{"formula": "w-AlN", "case": "Li atom occupying an Al lattice site (Li(Al)), charge 0, spin 1, about Cs symmetry, nucleus: Al with 4 N at 1.87 to 1.89 Å, 1.89 Å from the atom with the most spin", "xc": "DD-PBE0 on HSE06 geometries", "remark": "the isotropic part lacks core polarization", "²⁷Al isotropic hyperfine coupling constant [MHz]": -13.1, "b(²⁷Al) = (A_∥ − A_iso)/2 [MHz]": 0.54}